Computed values

Task: estimate the r2SCAN+rVV10 result for HgMgSeS (P3m1, trigonal).
Answer: energy of formation -0.9 eV per atom